First-principles data

Ta2Cd [Fmmm]
functional: PBEsol
density of states within about 0.2 eV of the Fermi level: 0.717 states/eV per atom
mean Fermi velocity: 4.454 10⁵ m/s
shear modulus (Hill average): 64.51 GPa
Young's modulus (Hill average): 170.4 GPa
Poisson's ratio (Hill average): 0.321
longitudinal speed of sound in a polycrystal: 4.128 km/s

Zr2CoPtCu2Al2 [P-4m2]
functional: PBEsol
density of states within about 0.2 eV of the Fermi level: 0.663 states/eV per atom

In4As [P-3m1]
functional: LDA
density of states within about 0.2 eV of the Fermi level: 0.439 states/eV per atom

Mg4PdCu2 [R-3m]
functional: MS2
density of states within about 0.2 eV of the Fermi level: 0.365 states/eV per atom

Zr2MoGa2 [P4/mbm]
functional: PBEsol
density of states within about 0.2 eV of the Fermi level: 0.625 states/eV per atom

Mn2PbAl [P4/mmm], at the lattice parameters of Mn2GaAl
functional: optB86b-vdW
density of states within about 0.2 eV of the Fermi level: 0.918 states/eV per atom
mean Fermi velocity: 2.871 10⁵ m/s
spin polarisation near the Fermi level: -67.94 %
largest spin moment on one atom: 1.243 μB

Pd5GeP [P4/mmm], at the lattice parameters of Pd5SnP
functional: r2SCAN
density of states within about 0.2 eV of the Fermi level: 0.461 states/eV per atom
shear modulus (Hill average): 37.08 GPa
Young's modulus (Hill average): 101.9 GPa
elastic constant C11: 181.3 GPa
elastic constant C12: 138.3 GPa
elastic constant C13: 98.63 GPa

TaCu5 [P-62m], +3% [0001] uniaxial strain, lateral dimensions fixed
functional: TM
density of states within about 0.2 eV of the Fermi level: 0.406 states/eV per atom

TiNi6Sb [P4/mmm]
functional: SG4
density of states within about 0.2 eV of the Fermi level: 0.521 states/eV per atom

Y3PdNiCuIn3 [P-6]
functional: WC
density of states within about 0.2 eV of the Fermi level: 0.745 states/eV per atom

Ag8Ge [I4/mmm]
functional: r2SCAN
remark: doubtful
density of states within about 0.2 eV of the Fermi level: 0.241 states/eV per atom

Fe3CoNi4 [P4/mmm], at the lattice parameters of Fe3CoPt4
functional: N12
density of states within about 0.2 eV of the Fermi level: 1.071 states/eV per atom
spin polarisation near the Fermi level: -68.48 %
largest spin moment on one atom: 2.771 μB

Pb4N2HBr [R-3m]
functional: r2SCAN
density of states within about 0.2 eV of the Fermi level: 0.130 states/eV per atom

La2VAlO6 [P4/mmm]
functional: WC
density of states within about 0.2 eV of the Fermi level: 0.196 states/eV per atom
spin polarisation near the Fermi level: 99.93 %
largest spin moment on one atom: 1.299 μB

CoCu3 [I4/mmm]
functional: HSE06
density of states within about 0.2 eV of the Fermi level: 0.236 states/eV per atom
spin polarisation near the Fermi level: -7.73 %
largest spin moment on one atom: 1.972 μB

Ti3Sn [Cmcm], -1.5% biaxial strain in the (001) plane
functional: OFR2
density of states within about 0.2 eV of the Fermi level: 0.943 states/eV per atom
energy relative to the unstrained cell: 6.763 meV/atom
mean in-plane stress, positive in tension: -4.049 GPa

Au2Ga [Fm-3m]
functional: AM05
density of states within about 0.2 eV of the Fermi level: 0.349 states/eV per atom
mean Fermi velocity: 12.65 10⁵ m/s
shear modulus (Hill average): 9.73 GPa
Young's modulus (Hill average): 28.41 GPa
elastic constant C11: 122.0 GPa
elastic constant C12: 115.2 GPa

ZrAu2Al [P63/mmc]
functional: SOGGA
density of states within about 0.2 eV of the Fermi level: 0.472 states/eV per atom

LaGa2 [P6/mmm]
functional: LDA
density of states within about 0.2 eV of the Fermi level: 0.538 states/eV per atom
mean Fermi velocity: 4.804 10⁵ m/s

TiFeGe [P63/mmc]
functional: r2SCAN
density of states within about 0.2 eV of the Fermi level: 0.768 states/eV per atom

Zr4RuAlC2 [P-6m2]
functional: PBEsol+SOC
density of states within about 0.2 eV of the Fermi level: 0.622 states/eV per atom

Al3As2Sb [Immm]
functional: PBEsol+D3
density of states within about 0.2 eV of the Fermi level: 0.351 states/eV per atom

AlB2-type TaB2, +1.2% shear, axes [0001] and [11-20]
functional: r2SCAN
density of states within about 0.2 eV of the Fermi level: 0.322 states/eV per atom
mean Fermi velocity: 9.081 10⁵ m/s
energy relative to the unstrained cell: 0.966 meV/atom
shear stress: 2.695 GPa

Rh3Pd5 [I-4m2]
functional: r2SCAN
density of states within about 0.2 eV of the Fermi level: 1.882 states/eV per atom